Computed values

Sr2TiSnO6 (P4/mmm) by GGA-PBE => mean electron mass 0.68 m_e